Calculated properties

- rhombohedral Ba3La4O9 (barium lanthanum oxide) in R32, No. 155: SevenNet-l3i5 (machine-learned potential) incompressibility 86 GPa
- cubic Ti-Nb-Zn compound Ti2NbZn in Fm-3m, No. 225: PET-OMat-S (machine-learned potential) incompressibility 121 GPa
- hexagonal Mg-Ru-In compound Mg2RuIn in P6_3/mmc, No. 194: MACE-MPA-0 (machine-learned potential) incompressibility 71 GPa
- trigonal YSc2S3 (yttrium scandium sulfide) in P-3m1, No. 164: WC incompressibility 110 GPa
- tetragonal Ga5As4Sb in I-4, No. 82: PBEsol incompressibility 65 GPa
- cubic LiHfRhSi (lithium hafnium rhodium silicide) in F-43m, No. 216: PBEsol incompressibility 161 GPa
- CsCl-type CsBr: r2SCAN incompressibility 16 GPa; vs experiment: bulk modulus 15.5 GPa (CsCl type, mean cation polyhedral modulus, equals crystal's by symmetry)
- trigonal Sc2GaAlN4 (scandium gallium aluminum nitride) in P3m1, No. 156: LDA+SOC incompressibility 174 GPa